Computed values

Crystal; System; Method; Remark; Bader charge on the attacked B atom [e]; Leaving O Bader charge [e]; Bader charge of the chlorine from the molecule [e]; Bader charge q(H) of the transferred atom [e]
BSG oxide with a 4:15 B-to-Si atomic ratio (simulation cell Si30B8O72); reaction B-O + HCl → B-Cl + H-O of one molecule with one B-O bond, in the product state for a representative 1.36 Å B–O bond, attacked B coordinated by 3 O, leaving O by 1 B and 1 Si at 149° to the bond; r2SCAN+rVV10; "the glass is a bond-switching model; the attacked bond doesn't fully break"; 2.35; -1.47; -0.73; 0.68